DFT results

- zinc-blende ZnS(110), with one H2S for each top Zn, a third of them split into SH and H, band of the S-H stretch of SH2 bonded to Zn (the 5th highest in wavenumber of 6 such; one mode per cell), 1.2 nm² cell: PBEsol (remark: not checked against measurements) out-of-plane IR intensity per cell 37 km/mol
- Si(100)-(2×1), with one OH and one H on each dimer, and every OH on the same side of the row, band of the O-H stretch of OH bonded to Si (2 modes per cell) at the reacting site before the step O-H* + MoO2Cl2 → O-MoO2Cl* + HCl, 1.2 nm² cell: r2SCAN+rVV10 (remark: not checked against measurements; this method's intensities are noisy on Si and Ge, and weak ones by twofold or more) out-of-plane IR intensity per cell 34 km/mol
- β-Si₃N₄(101̄0) with NH₂ and NH coverages of 4.5 and 4.5 nm⁻², band of the N-H stretch of NH bonded to two Si (6 modes per cell), cell area 1.3 nm²: PBEsol (remark: not checked against measurements) out-of-plane IR intensity per cell 19 km/mol
- α-cristobalite SiO₂(101) slab bearing 4.9 single silanols (≡Si-OH) per square nanometer of surface, band of the antisymmetric deformation of CH3 bonded to N (the higher in wavenumber of 2 such; 3 modes per cell) at the reacting site after the step O-Hf(C5H5)(NMe2)2* → O-HfH(C5H5)(NMe2)* + MeN=CH2 (earlier: HfCp(NMe2)3 binds at O-H and loses NMe2 as HNMe2), cell area 1.6 nm²: rev-vdW-DF2 (remark: not checked against measurements; the product may have lower forms) out-of-plane IR intensity per cell 8.1 km/mol